aqueous Si-O bond rupture in the Si(NH2)2(OH)-OSiH3 cluster model of Si oxynitride with H3PO4 and H3O⁺ as co-reactants, 3 further explicit waters, etchant at 1 mol/L, its parts already together, associative path | PBE0-D3(BJ)/SMD//B3LYP-D4 (remark: this method missed its lab check) | Gibbs energy of the eighth transition state relative to the separated reactants (Si-O breaks, 25 °C): -33.4 kJ/mol | Gibbs energy ΔG of the post-reactive complex relative to the reactants at infinite separation (25 °C): -77.6 kJ mol⁻¹